Computed values

Ca1 Mn2 Ni1 (No. 12) | PBE | maximum local spin moment: 3.230 μ_B
Ag1 Mn1 O2 (No. 63), +1% biaxial strain in the (001) plane | PBEsol | maximum local spin moment: 3.617 μ_B | strain energy per atom: 1.114 meV per atom | average in-plane stress (tensile positive): 1.880 GPa
O4 Ta1 V1 (No. 30) | r²SCAN | maximum local spin moment: 1.505 μ_B
K6 Mn1 Te4 (No. 186), spins alternating (0001) planes | SCAN | maximum local spin moment: 4.236 μ_B
chromium disulfide (No. 122) | HSE06 | maximum local spin moment: 2.589 μ_B
F5 Mn2 O1 (No. 7) | r²SCAN | maximum local spin moment: 3.500 μ_B
spinel zinc thiochromite | PBE | maximum local spin moment: 3.059 μ_B
Fe1 Sb1 Ta1 (No. 216), on the lattice of VFeSb | r²SCAN | maximum local spin moment: 0.000 μ_B